First-principles data

Q: What does r2SCAN+rVV10 give for the ligand transfer F* + SnCl4 → Cl* + SnFCl3, which hands Cl to a top Al atom (originally bonded to 5 F) on (01-12) surface of α-AlF3 at its pentacoordinate site (surface unit cell of 1.92 nm²) (remark: not checked against measurements; the ligand ends on another atom)?
A: The reaction energy (from the separated reactants to the separated products) is 0.68 eV.

Task: estimate the ωB97M-V//r2SCAN+rVV10 result for the reaction Ge2H6 → GeH2(GeH3)* + H* (opening one of the surface's Si-Si bonds) on Cl/Si(100)-(2×1) at one Cl per dimer atom (1.18 nm² surface unit cell) (remark: not checked against measurements).
Answer: reaction energy (from the separated reactants to the adsorbed products) 0.35 eV

Task: estimate the optB88-vdW//rev-vdW-DF2 result for the reaction Ir(EtCp)(chd)* + H* → Ir(chd)* + EtCpH* on Ir(111) (EtCpH: 1-ethylcyclopentadiene, chd: 1,3-cyclohexadiene) (remark: this method puts whole depositions too far uphill).
Answer: reaction energy (each species adsorbed separately) -2.42 eV

Q: What does RPBE//r2SCAN+rVV10 give for the reaction H* + H* → H2(g) (recombinative desorption) at neighbouring atoms of two dimers in one row (Si-H and Si-H) on H-terminated Si0.5Ge0.5(001)-(2×1), pseudomorphically strained to Si (−2.0%) (surface cell area 2.36 nm²) (remark: not checked against measurements; one random arrangement of the alloy)?
A: The reaction energy (to the separated products) is 2.14 eV, the reaction energy (to the adsorbed products, before desorption) is 2.17 eV and the desorption energy of the gaseous product is -0.03 eV.

Q: What does rev-vdW-DF2 give for the elementary step CH2OH* + * → CH2* + OH* on Ru(10-15) (remark: not checked against measurements)?
A: The reaction energy (each species adsorbed separately) is -1.03 eV.

Task: estimate the r2SCAN+rVV10 result for the reaction O-H* + SiMe2(NMe2)2 → O-SiMe2(NMe2)* + HNMe2 (SiMe2(NMe2)2 = bis(dimethylamino)dimethylsilane) on amorphous Al2O3 with 7.2 OH per nm² (1.11 nm² cell) (remark: not checked against measurements; one patch of a glass that a learned potential made; the slab has a lower form).
Answer: reaction energy (from the separated reactants to the separated products) -1.11 eV

Q: What does r2SCAN+rVV10//rev-vdW-DF2 give for the reaction CH2CCHC* + O* → CHCCHC* + OH* on Rh(111) (remark: not checked against measurements; the slab's lower magnetic state isn't used)?
A: The reaction energy (each species adsorbed separately) is 0.22 eV.

Task: estimate the r2SCAN+rVV10//rev-vdW-DF2 result for the surface reaction CH2NH_ads → CH2N_ads + H_ads on single-crystal Cu(111) (remark: not checked against measurements).
Answer: reaction energy (each species adsorbed separately) -0.01 eV

Task: estimate the r2SCAN+rVV10//rev-vdW-DF2 result for the reaction AlH2F* → AlH2* + F* on W(110) (remark: this method puts whole depositions too far uphill).
Answer: reaction energy (each species adsorbed separately) 1.05 eV

Q: What does rev-vdW-DF2 give for splitting of chemisorbed CH2CH into adsorbed C2H2 and a hydrogen adatom on Al-terminated RuAl(100) (remark: not checked against measurements)?
A: The reaction energy (each species adsorbed separately) is 0.38 eV.

Task: estimate the r2SCAN+rVV10//rev-vdW-DF2 result for the surface reaction Si2H6_ad → SiH3SiH2_ad + H_ad on Si-terminated MoSi2(112) (tetragonal phase) in the presence of 12.1 coadsorbed O per nm² (1.24 nm² surface supercell) (remark: not checked against measurements; the surface itself rearranges; the layer has a lower arrangement that the search missed; may include a further rebuilding of the surface).
Answer: reaction energy (each species adsorbed separately) -0.40 eV

Task: estimate the r2SCAN+rVV10 result for the reaction H* + H* → H2(g) (recombinative desorption) at two neighbouring top atoms (Si-H and Si-H) on H-terminated 4H-SiC(0001) (surface cell area 0.98 nm²) (remark: not checked against measurements; a structure isn't fully relaxed; its electronic state is in doubt).
Answer: reaction energy (to the adsorbed products, before desorption) 3.14 eV and desorption energy of the gaseous product 0.03 eV

Task: estimate the r2SCAN+rVV10 result for the reaction Al-O + NH3 → Al-NH2 + H-O of one molecule with one Al-O bond in amorphous-phase Zr2Al2O7 (one bond selected for low product energy, r = 1.79 Å, CN(attacked Al) = 4 O, CN(leaving O) = 2 Al + 1 Zr, angles to the bond at the leaving atom 112° and 135°) (remark: this method missed its lab check on reaction energies; a learned potential made the glass; other bonds change too; the search is unsure in glasses with a metal; the attacked bond doesn't fully break).
Answer: reaction energy (from the free gas and the empty glass, negative if favourable) 0.11 eV

Task: estimate the r2SCAN+rVV10//rev-vdW-DF2 result for the reaction cyclo[CH2CH2CHCHCH]* → CpH* + H* on Al-terminated γ-TiAl(110) (remark: not checked against measurements; the slab's lower magnetic state isn't used).
Answer: reaction energy (each species adsorbed separately) 0.00 eV

Task: estimate the optB88-vdW//rev-vdW-DF2 result for CHOH(a) → CH(a) + OH(a) at the Si-terminated Mo3Si(110) surface (remark: not checked against measurements).
Answer: reaction energy (each species adsorbed separately) -0.98 eV

Q: What does optB88-vdW//rev-vdW-DF2 give for the reaction Mo(acac)2* → Mo(acac)* + acac* on Mo(110) (acac: acetylacetonate) (remark: this method puts whole depositions too far uphill)?
A: The reaction energy (each species adsorbed separately) is 0.12 eV.

Task: estimate the HSE06-D3(BJ)//r2SCAN+rVV10 result for the reaction O-InMe2* + O → O-InMe(CH2)* + OH (hydrogen abstraction by a radical; following O-H* + InMe3 → O-InMe2* + CH4; the grafted In is bonded to one O and one OH of the surface) on OH-terminated α-cristobalite SiO2(101) with 4.9 OH nm⁻² as single silanols (1.63 nm² surface cell) (remark: not checked against measurements).
Answer: reaction energy (from the separated reactants to the separated products) -0.01 eV, reaction energy (from the separated reactants to the adsorbed products, before desorption) -0.29 eV and desorption energy of the gaseous product 0.29 eV

Q: What does optB88-vdW//rev-vdW-DF2 give for the reaction Pt(CH3)3(Cp)* + H* → Pt(CH3)2(Cp)* + CH4* on Si-terminated PtSi(011) (axes b < a < c) (remark: this method puts whole depositions too far uphill)?
A: The reaction energy (each species adsorbed separately) is -1.90 eV.

Q: What does RPBE//rev-vdW-DF2 give for the reaction TaCp(CO)4* + H* → Ta(CO)4* + CpH* on Si-terminated TaSi2(10-12) (remark: this method puts whole depositions too far uphill; the surface itself rearranges)?
A: The reaction energy (each species adsorbed separately) is -0.98 eV.

Q: What does r2SCAN+rVV10//rev-vdW-DF2 give for cleavage of nitrogen from surface-bound (CH3)3CN, with CH3C(CH3)CH3 and N both staying adsorbed, on tetragonal WSi2(112) terminated by silicon (remark: not checked against measurements)?
A: The reaction energy (each species adsorbed separately) is -0.71 eV.

Task: estimate the r2SCAN+rVV10 result for the reaction Si-N + HCl → Si-Cl + H-N of one molecule with one Si-N bond in amorphous SiOCN with 11% H (modelled as Si40O40N18C10H14) (mean over 3 typical bonds) (remark: this method missed its lab check on reaction energies; the glass is a bond-switching model; many such bonds gave no path; at some sites the attacked bond doesn't fully break).
Answer: reaction energy (from the free gas and the empty glass, negative if favourable) 0.93 eV

Q: What does optB88-vdW//r2SCAN+rVV10 give for the reaction O-[C3H9Si]* + Hf(NMe2)4 → O-Hf(NMe2)3* + [C3H9Si]NMe2 (Hf(NMe2)4 = tetrakis(dimethylamido)hafnium) at a full inhibitor layer of (diethylamino)trimethylsilane (bound by SiMe3(NEt2) + H* → SiC3H9* + C4H11N; 2.5 per nm²) on a-HfO2 with an OH site density of 6.7 sites/nm² (1.19 nm² surface unit cell) (remark: not checked against measurements; one patch of a glass that a learned potential made; other bonds change too)?
A: The reaction energy (from the separated reactants to the adsorbed products) is -0.53 eV and the reaction energy (from the separated reactants to the separated products) is -0.20 eV.

Q: What does r2SCAN+rVV10//rev-vdW-DF2 give for CH3CH(CH2)CH3 ligand dissociation on Al/Co-terminated CoAl(110) (Al(CH3CH(CH2)CH3)F* → AlF* + CH3CH(CH2)CH3*) (remark: this method puts whole depositions too far uphill; the slab's lower magnetic state isn't used)?
A: The reaction energy (each species adsorbed separately) is -0.49 eV.

Q: What does r2SCAN+rVV10 give for the etch step *PtCl2 + *Cl → PtCl3(g) (the Pt is an adatom, and takes Cl from the terrace) on Pt(111) with 5.6 Cl per nm² on its terrace (1.07 nm² cell) (remark: not checked against measurements; its electronic state is in doubt)?
A: The reaction energy (to the adsorbed products, before desorption) is -0.02 eV and the reaction energy (to the adsorbed product in its lowest form found) is -0.23 eV.